Calculated properties

| Formula | Symmetry | System | Theory | Hole mass (harmonic mean over directions) [m_e] | Energy relative to the unstrained cell [meV/atom] | Mean in-plane stress, positive in tension [GPa] |
|---|---|---|---|---|---|---|
| CdZn₄S₅ | P3m1 | biaxial ε∥ = -2%, (0001) plane | DFT-PBEsol | 0.588 | 7.703 | -2.919 |